Simulation summary

At the TPSS level, Co3PtGe2Si2 [Pm, monoclinic] (uniaxially strained by -1% along [001]) shows a density of states N(E) averaged over approximately E_F ± 0.2 eV of 0.414 states/eV per atom.
At the PBE level, NiPtCo2Si4 [Pm, monoclinic] shows a density of states N(E) averaged over approximately E_F ± 0.2 eV of 0.235 states/eV per atom.
At the TPSS level, PtMg2Li [Fm-3m, cubic] (+1% (111) biaxial strain) shows a density of states N(E) averaged over approximately E_F ± 0.2 eV of 0.368 states/eV per atom and a mean Fermi velocity ⟨v_F⟩ of 8.205 10⁵ m/s.
At the PBE level, TaIr [P4/mmm] shows a density of states N(E) averaged over approximately E_F ± 0.2 eV of 0.741 states/eV per atom and a mean Fermi velocity ⟨v_F⟩ of 6.295 10⁵ m/s.
At the PBE level, TaNbC2 [P4/mmm, tetragonal] shows a density of states N(E) averaged over approximately E_F ± 0.2 eV of 0.342 states/eV per atom and a mean Fermi velocity ⟨v_F⟩ of 8.474 10⁵ m/s.
At the PBE level, NiPtCoCu [Pmmm, orthorhombic] shows a density of states N(E) averaged over approximately E_F ± 0.2 eV of 1.263 states/eV per atom, a spin polarization near the Fermi level of -64.50 % and a maximum local spin moment of 1.862 Bohr magnetons.
According to PBE, SnAl [P63/mmc, hexagonal] (in the unit cell of GaSn) has a density of states N(E) averaged over approximately E_F ± 0.2 eV of 0.484 states/eV per atom and a mean Fermi velocity ⟨v_F⟩ of 10.17 10⁵ m/s.
At the PBEsol level, TaMo3 [R-3m] shows a density of states N(E) averaged over approximately E_F ± 0.2 eV of 0.448 states/eV per atom, a mean Fermi velocity ⟨v_F⟩ of 7.518 10⁵ m/s, a direction-averaged Drude plasma frequency of 7.261 eV, a ħω_p,ab of 7.059 eV, a bare c-axis plasma frequency ω_p,c of 7.647 eV and a bulk resistivity × MFP, directional mean of 8.566 10⁻¹⁶ Ω m².
At the LDA level, TaSnSe4 [P-3m1] (on the lattice of VSnSe4) shows a density of states N(E) averaged over approximately E_F ± 0.2 eV of 0.348 states/eV per atom.
At the PBE level, InCd3PAs2 [P-6m2, hexagonal] shows a density of states N(E) averaged over approximately E_F ± 0.2 eV of 0.565 states/eV per atom.
According to r2SCAN, CoRh [R-3m, rhombohedral] has a density of states N(E) averaged over approximately E_F ± 0.2 eV of 1.057 states/eV per atom, a mean Fermi velocity ⟨v_F⟩ of 4.140 10⁵ m/s, a spin polarization near the Fermi level of -63.63 %, a maximum local spin moment of 2.143 Bohr magnetons and a relative total energy (P-3m1 phase taken as zero) of -17.57 meV per atom.
At the LDA level, AgBSi [P63/mmc, hexagonal] (P = 5 GPa) shows a density of states N(E) averaged over approximately E_F ± 0.2 eV of 0.147 states/eV per atom.
At the r2SCAN level, ZrTa3C4 [Cmmm, orthorhombic] shows a density of states N(E) averaged over approximately E_F ± 0.2 eV of 0.291 states/eV per atom.
According to LAK, PbHgO3 [R32, rhombohedral] (-1% (0001) biaxial strain) (remark: doubtful) has a density of states N(E) averaged over approximately E_F ± 0.2 eV of 0.083 states/eV per atom.
At the PBE level, PbNi3SnS2 [R-3m] (+2.4% biaxial strain in the (0001) plane, other dimensions held) shows a density of states N(E) averaged over approximately E_F ± 0.2 eV of 0.499 states/eV per atom, a strain energy of 7.713 meV per atom and an average in-plane stress (σ_xx + σ_yy)/2 (tensile > 0) of 3.060 GPa.
At the r2SCAN level, WTaC [P3m1, trigonal] shows a density of states N(E) averaged over approximately E_F ± 0.2 eV of 0.319 states/eV per atom, a mean Fermi velocity ⟨v_F⟩ of 6.962 10⁵ m/s, a Hill-averaged shear modulus G_H of 173.3 GPa, a modulus of elasticity (Hill average) of 435.9 GPa, an elastic stiffness coefficient c11 of 539.3 GPa and an elastic stiffness coefficient c12 of 147.6 GPa.
According to PBE, AlMn2CrN [P4/mmm, tetragonal] (in the unit cell of CrMn2GaN) has a density of states N(E) averaged over approximately E_F ± 0.2 eV of 0.872 states/eV per atom, a spin polarization near the Fermi level of -7.03 % and a maximum local spin moment of 1.709 Bohr magnetons.
At the PBEsol+D3 level, PbHgAuAs2 [Cm, monoclinic] shows a density of states N(E) averaged over approximately E_F ± 0.2 eV of 0.330 states/eV per atom.
According to revPBE, a sheet of VTe2 (remark: doubtful) has a density of states N(E) averaged over approximately E_F ± 0.2 eV of 0.746 states/eV per atom, a mean 2D Young's modulus of 16.36 N/m and a maximum local spin moment of 1.696 Bohr magnetons.
At the WC level, Zn4Sb2S [P4/mmm, tetragonal] shows a density of states N(E) averaged over approximately E_F ± 0.2 eV of 0.366 states/eV per atom.
According to PBEsol, CuGaOSe [P3m1] has a density of states N(E) averaged over approximately E_F ± 0.2 eV of 0.400 states/eV per atom.
According to PBE, SnZn2Hg [F-43m, cubic] has a density of states N(E) averaged over approximately E_F ± 0.2 eV of 0.376 states/eV per atom and a mean Fermi velocity ⟨v_F⟩ of 11.43 10⁵ m/s.
According to LDA, ZnCo2Ge [Fm-3m] has a density of states N(E) averaged over approximately E_F ± 0.2 eV of 0.648 states/eV per atom, a mean Fermi velocity ⟨v_F⟩ of 2.667 10⁵ m/s and a maximum local spin moment of 0.000 Bohr magnetons.
At the RPBE level, NiPt3GeSi3 [Pm, monoclinic] (uniaxially strained by +1% along [100]) shows a density of states N(E) averaged over approximately E_F ± 0.2 eV of 0.276 states/eV per atom.